First-principles data

At the r²SCAN level, TiTa4W5 (#123) shows a plasma frequency of 6.90 eV, a vF,rms of 5.62 ×10⁵ m/s, a λ × ρ0 of 6.39 ×10⁻¹⁶ Ω m², a minimum plasma frequency of 5.93 eV, a largest intraband plasma frequency of 7.34 eV and a resistivity scaling figure of merit ρλ for the best axis of 5.56 ×10⁻¹⁶ Ω m².

At the r²SCAN level, Zr2PdPt (#38) shows a principal component of the electric field gradient at the palladium site of 10.4 ×10²¹ V/m², an asymmetry parameter of the electric field gradient at Pd of 0.56, an abs(CQ) for Pd of 166 MHz and a highest nuclear quadrupole resonance frequency of palladium of 47.2 MHz.

At the r²SCAN level, Sr2AlSn3 (#8) shows a principal component of the electric field gradient at the aluminum site of 1.14 ×10²¹ V/m², an asymmetry parameter of the electric field gradient at Al of 0.70, an abs(CQ) for Al of 4.05 MHz and a highest nuclear quadrupole resonance frequency of aluminum of 1.13 MHz.

At the r²SCAN + SOC level, YAg2GaS4 (P1) shows a hole-band spin splitting of 0.00 meV, a VB spin-splitting coefficient α of 0.05 eV Å and a conduction-band spin splitting of 0.00 meV.